Calculated properties

crystal & space group & method & remark & result \\
\hline
Sc$_{2}$Cu$_{2}$In & P4/mbm & TM & doubtful: the cell isn't fully relaxed & heat of formation -0.37 eV/atom \\
Mo$_{3}$Ge & P6$_{3}$/mmc & r2SCAN & - & electronic DOS in a window of about ±0.2 eV centered on the Fermi energy 0.578 states/eV per atom \\